DFT results

[r²SCAN] K2NiF4-type dipotassium tetrafluorozincate: magnitude of the Zn quadrupole coupling constant = 5.55 MHz, highest zero-field quadrupole resonance frequency of the Zn nuclei = 1.66 MHz